DFT results

ScGaAl (Pnma, no. 62); r2SCAN; absorptive part ε_2 of the interband dielectric function averaged from 800 to 2500 nm: 34
CsNaPdBi2 (Cmcm, no. 63); r2SCAN with spin–orbit coupling; VB spin splitting: 0.00 meV; valence-band spin-splitting constant: 0.00 eV Å; spin-orbit-induced spin splitting in the conduction band: 0.00 meV; k-linear conduction-band spin-splitting coefficient: 0.00 eV Å